Computed values

According to r²SCAN, Cr5Ge (space group P-3m1) has a density ρ of 6.74 g/cm³, a ΔE vs. competing phases of 35 meV/atom, a cohesive energy (E_coh) of 3.52 eV/atom and a N(E_F) of 0.27 per eV per atom.

According to r²SCAN, NaMoO2 (space group R-3m) has a modulus of elasticity in shear of 85 GPa and a Young's modulus E of 211 GPa.